r²SCAN run on Ba3BN3 [Cmcm] finished: magnetic moment = 0.00 μB/atom